Computed values

Within a calculation of effective masses (r2SCAN on HSE06's structure, without spin-orbit coupling), ZrNbO₄F [Pmma] is found to have a splitting between the top two valence bands at the VBM of 0.61 eV. Within a calculation of effective masses (r2SCAN on HSE06+D3's structure, without spin-orbit coupling), the gallium sulfide GaS [R3̄m] is found to have a splitting between the top two valence bands at the VBM of 1.70 eV. Within a calculation of effective masses (r2SCAN on HSE06's structure, without spin-orbit coupling), the indium chloride InCl₂ [Pnna] is found to have a splitting between the top two valence bands at the VBM of 0.00 eV. Within a calculation of effective masses (r2SCAN on HSE06's structure, without spin-orbit coupling), the calcium molybdenum oxide Ca₃MoO₆ [R3̄] is found to have a splitting between the top two valence bands at the VBM of 0.14 eV.